First-principles data

At the DD-RSH-CAM level, substitutional Ca on the Dy site in Dy2O3 (dysprosium(III) oxide) (space group Ia-3) (on the 8a site with 6 O neighbours at a mean 2.28 Å) (remark: a lower state may be missing; this method missed its lab check on levels) shows a 300 K emission peak width (FWHM) for capture of a CBM electron by the 0 charge state of 0.70 eV. At the transition-state theory on r2SCAN-D4//PBE0-D3(BJ) level, the gas-phase reaction Be(NMe2)2 → BeH(NMe2) + MeN=CH2 (remark: not checked against measurements; the saddle lies below the separated products) shows a log10 of the high-pressure-limit unimolecular rate constant k∞ in s⁻¹ at 200 °C of -3.8, a log10 of the high-pressure-limit unimolecular rate constant k∞ in s⁻¹ at 300 °C of -0.7 and a log10 of the high-pressure-limit unimolecular rate constant k∞ in s⁻¹ at 400 °C of 1.5. According to r2SCAN+rVV10//rev-vdW-DF2, the reaction NH3* + I* → NH2* + HI* on the Mo(110) surface (remark: not checked against measurements) has a reaction energy E_rxn, non-interacting separate adsorbates of 1.76 eV. At the rev-vdW-DF2 with HSE06 band edges level, substitutional As on the Mg site in magnesium aluminum oxide spinel (space group Fd-3m) (with the pure elements as reservoirs) (remark: not checked against measurements) shows a defect formation energy with E_F halfway between the VBM and CBM of 6.11 eV and a thermodynamically stable charge state at E_F = E_VBM + E_g/2 of 1 e. According to r2SCAN-D4/SMD//B3LYP-D4, the aqueous cleavage of the Si-C bond of Si(NH2)3-CH2SiH3 (a cluster model of SiCN) by HF (3 further explicit waters, etchant at 1 mol/L, associative path) (remark: this method missed its lab check) has a G_rel of the product complex (25 °C, reference: infinitely separated reactants) of -134.7 kJ/mol. According to transition-state theory on rev-vdW-DF2//r2SCAN+rVV10, the reaction HfCl4 → HfCl3* + Cl* at a full inhibitor layer of butylamine (bound by BuNH2 → C4H10N* + ½ H2; 6.1 per nm²), less one molecule per cell, on clean W(110) (1.48 nm² cell, gas at 10 Pa) (remark: not checked against measurements; from a constrained structure, not a true saddle; the inhibitors move aside, over an unknown barrier; the top may be a constrained point on the way into the layer; with estimated vibrations) has a log10 k_fwd (k_fwd in s⁻¹, adsorbed reactant) at 250 °C of -9.4. At the HSE06 level, interstitial molecular O2 in amorphous gallium zinc oxide (Ga:Zn = 1:2) (at a site beside a void where it rests at charge 0 as a triplet O2 molecule, with O bonded to no metal, and O bonded to no metal) (remark: a learned potential made the glass; not checked against measurements, and a related check on crystals missed; one site in one model) shows a (2-/0) charge transition level below the CBM of 0.61 eV. According to HSE06, interstitial Al in Si2CN4 (space group Aea2) (remark: a lower state may be missing; a charge may not be stable; the carriers may be the host's own; a further charge may be stable; this method missed its lab check) has a lowest stable defect charge state of -4 e. According to ωB97M-V//r2SCAN+rVV10, the reaction O-H* + Hf(OtBu)4 → O-Hf(OtBu)3* + tBuOH (Hf(OtBu)4 = tetrakis(tert-butoxo)hafnium) at a full inhibitor layer of (dimethylamino)trimethylsilane (bound by SiMe3(NMe2) + H* → SiC3H9* + C2H7N; 2.8 per nm²), less one molecule per cell, on amorphous SiO2 with 4.1 OH per nm² (1.45 nm² cell) (remark: not checked against measurements; one patch of a glass that a learned potential made; the slab has a lower form) has a transition-state energy relative to the separated reactants of -0.52 eV, an activation energy E_a referenced to the adsorbed state of 0.63 eV, an energy change of reaction from isolated reactants to adsorbed products of -1.34 eV and a reaction energy from the separated reactants to the separated products of -0.57 eV. At the PBEsol level, wurtzite AlN co-doped with Ca (8.33% of cation sites) and Ti (8.33% of cation sites) ((0001) film at +1% biaxial strain, one quasi-random Al40Ca4Ti4N48 cell, single domain) (remark: not checked against measurements) shows an e33 of 2.04 C/m2, an e31 of -0.54 C/m2, an e15 of -0.27 C/m2 and an e31,f of -1.49 C/m2. According to ωB97M-V//ωB97X-D3(BJ), the reactant-side complex along the gas-phase abstraction path from MoF5 + CH3 to MoF4 + CH3F (triplet) (remark: not checked against measurements) has a ΔH(298 K) relative to separated reactants of -29.0 kJ/mol. At the transition-state theory on r2SCAN+rVV10 level, the reaction C4H10O3P* + H2 → BuPO3H2 + H* at a full inhibitor layer of butylphosphonic acid (bound by BuPO3H2 → PC4H10O3* + ½ H2; 5.7 per nm²) on bare Ru(0001) (1.57 nm² cell, gas at 10 Pa) (remark: this method missed its lab check on layers' densities and losses; includes a rearrangement of the surface; other bonds change too) shows a log10 of the net rate per site in s⁻¹ at 150 °C, ignoring competing reactions of -7.3, a log10 of the net rate per site in s⁻¹ at 250 °C, ignoring competing reactions of -4.0, a log10 of the net rate per site in s⁻¹ at 350 °C, ignoring competing reactions of -2.8 and a log10 of the net rate per site in s⁻¹ at 450 °C, ignoring competing reactions of -2.1.